When oxygen vacancy in amorphous Ga–Sn–O (Ga:Sn = 1:1) (E$_{F}$ − E$_{CBM}$ = 0, Δμ = 0 with respect to ½O$_{2}$) is calculated with r²SCAN (remark: a learned potential made the glass; not checked against measurements; some of its traps are shallow in r2SCAN, and may ionise in a larger cell; at some sites another trap is over 1 eV lower), the SD of E$_{form}$ over sites (charge state 0) is 0.57 eV. We ran r²SCAN on an O vacancy with one H inside, in amorphous InTaO (cation ratio In:Ta = 5:1) (E$_{F}$ = CBM, chemical-potential references ½O$_{2}$, ½H$_{2}$) (remark: a learned potential made the glass; not checked against measurements; single trapped electrons weren't searched, and may be lower in hybrids; at some sites another trap is over 1 eV lower) and found that its SD of E$_{form}$ over sites (charge state -1) is 0.60 eV.